monoclinic Cu2Al2Te3S [C2, no. 5], (001)-oriented surface, Te-terminated, with Al beneath, from the bulk band edges by HSE06 → E_vac − E_CBM 3.57 eV